r²SCAN molecular dynamics run on dimerized Si(100) (2×1) with a single Cl chemisorbed on every dimer atom, one impact of a neutral 50 eV Ar atom, incident at 30° from the normal, on a line that passes 1.19 Å from Cl 1.9 Å above the top and 1.03 Å from Si 1.2 Å below the top, slab at 0 K, depths below the host's highest atom, negative above it (remark: one trajectory, not a mean) finished: instantaneous separation r between the projectile and its nearest neighbour at 0.8 fs = 3.67 Å, instantaneous separation r between the projectile and its nearest neighbour at 5 fs = 3.07 Å, instantaneous separation r between the projectile and its nearest neighbour at 9.2 fs = 2.48 Å, instantaneous separation r between the projectile and its nearest neighbour at 13.5 fs = 1.96 Å, instantaneous separation r between the projectile and its nearest neighbour at 18 fs = 1.64 Å, instantaneous separation r between the projectile and its nearest neighbour at 19 fs = 1.63 Å